Computed values

Compound & Symmetry & Functional & Result \\
\hline
CuMn2InTe4 & No. 121 & r2SCAN+rVV10 & ΔH_f -0.43 eV per atom \\
UIrPtAlSi & P4/nmm & r²SCAN & highest magnetic moment on any atom 2.31 Bohr magnetons; magnetization 0.00 T; modulus of the electron spin polarization P(E_F) 0.0 %; energetic preference for ferromagnetism over the lowest-lying alternative ordering -36.1 meV per magnetic atom \\
ZrSeS & No. 62 & r2SCAN+D3 & net magnetic moment μ 0.00 Bohr magnetons per atom \\
YNi4As2 & No. 136 & r²SCAN & atomic volume 13.9 Å³/atom \\